Simulation summary

Formula; Space group; Functional; Result
ScGaCO; R-3m; DFT (PBEsol); "elastic constant C13 100.1 GPa; elastic constant C33 293.4 GPa; elastic constant C44 87.87 GPa; Poisson's ratio (Hill average) 0.243; longitudinal speed of sound in a polycrystal 8.007 km/s; transverse speed of sound in a polycrystal 4.664 km/s"
La2SeF2Cl2; R-3m; rVV10; "elastic constant C13 21.23 GPa; elastic constant C33 35.72 GPa; elastic constant C44 16.34 GPa; Poisson's ratio (Hill average) 0.279"
RuLi2Cl6; R-3; rVV10; "elastic constant C13 9.79 GPa; elastic constant C33 31.11 GPa; elastic constant C44 6.94 GPa; largest spin moment on one atom 1.340 μB; Poisson's ratio (Hill average) 0.276"
In2AuTi; P4/mmm; HSE06 hybrid DFT; "elastic constant C13 83.09 GPa; elastic constant C33 163.2 GPa; elastic constant C44 47.66 GPa; Poisson's ratio (Hill average) 0.323; longitudinal speed of sound in a polycrystal 4.018 km/s; transverse speed of sound in a polycrystal 2.053 km/s"
GaTlLi2Te4; I-4; DFT (PBEsol); "elastic constant C13 23.00 GPa; elastic constant C33 38.60 GPa; elastic constant C44 14.91 GPa; Poisson's ratio (Hill average) 0.325; longitudinal speed of sound in a polycrystal 2.760 km/s; transverse speed of sound in a polycrystal 1.406 km/s"
NaBeBi; P63/mmc; DFT (PBEsol); "elastic constant C13 7.97 GPa; elastic constant C33 32.94 GPa; elastic constant C44 11.47 GPa; Poisson's ratio (Hill average) 0.217; longitudinal speed of sound in a polycrystal 3.349 km/s; transverse speed of sound in a polycrystal 2.014 km/s"
Li2MgCdSb2; P-4m2; DFT (PBEsol); "elastic constant C13 27.45 GPa; elastic constant C33 67.38 GPa; elastic constant C44 29.18 GPa; Poisson's ratio (Hill average) 0.244; longitudinal speed of sound in a polycrystal 4.065 km/s; transverse speed of sound in a polycrystal 2.365 km/s"
Al2PtFe; P4/mmm; DFT (PBEsol); "elastic constant C13 146.8 GPa; elastic constant C33 332.4 GPa; elastic constant C44 120.0 GPa; Poisson's ratio (Hill average) 0.298; longitudinal speed of sound in a polycrystal 5.722 km/s; transverse speed of sound in a polycrystal 3.068 km/s"
GaY2Te; R-3m; DFT (PBEsol); "elastic constant C13 52.04 GPa; elastic constant C33 104.5 GPa; elastic constant C44 56.95 GPa; Drude plasma energy (mean over directions) 3.386 eV; Drude plasma energy (in the basal plane) 3.778 eV; Drude plasma energy (along c) 2.417 eV"
GaIrSc; P-6m2; HSE06 hybrid DFT; "elastic constant C13 62.69 GPa; elastic constant C33 225.8 GPa; elastic constant C44 36.43 GPa; Poisson's ratio (Hill average) 0.341; longitudinal speed of sound in a polycrystal 4.718 km/s; transverse speed of sound in a polycrystal 2.316 km/s"
Pb2RuSrO6; R-3; DFT (PBEsol); "elastic constant C13 56.29 GPa; elastic constant C33 128.4 GPa; elastic constant C44 36.50 GPa; largest spin moment on one atom 0.864 μB; Poisson's ratio (Hill average) 0.334; longitudinal speed of sound in a polycrystal 4.091 km/s"
Al5GaN6; P31m; r2SCAN meta-GGA; "elastic constant C13 102.8 GPa; elastic constant C33 399.3 GPa; elastic constant C44 117.7 GPa; Poisson's ratio (Hill average) 0.243; Vickers hardness (empirical estimate) 19.65 GPa; longitudinal speed of sound in a polycrystal 10.07 km/s"
YLaCa2; P4mm; HSE06 hybrid DFT; "elastic constant C13 18.55 GPa; elastic constant C33 28.80 GPa; elastic constant C44 16.50 GPa; Poisson's ratio (Hill average) 0.274; longitudinal speed of sound in a polycrystal 3.448 km/s; transverse speed of sound in a polycrystal 1.925 km/s"
ZrAg2Ga; I4/mmm; DFT (PBEsol); "elastic constant C13 111.2 GPa; elastic constant C33 121.8 GPa; elastic constant C44 35.20 GPa; Drude plasma energy (mean over directions) 4.138 eV; Drude plasma energy (in the basal plane) 4.131 eV; Drude plasma energy (along c) 4.152 eV"
AgPd2V; P4/mmm; DFT (PBEsol); "elastic constant C13 140.7 GPa; elastic constant C33 244.3 GPa; elastic constant C44 83.52 GPa; Poisson's ratio (Hill average) 0.332; longitudinal speed of sound in a polycrystal 5.039 km/s; transverse speed of sound in a polycrystal 2.529 km/s"
GaCuSiSe4; I-4; DFT (PBEsol); "elastic constant C13 37.49 GPa; elastic constant C33 67.07 GPa; elastic constant C44 38.67 GPa; Poisson's ratio (Hill average) 0.254; longitudinal speed of sound in a polycrystal 3.962 km/s; transverse speed of sound in a polycrystal 2.275 km/s"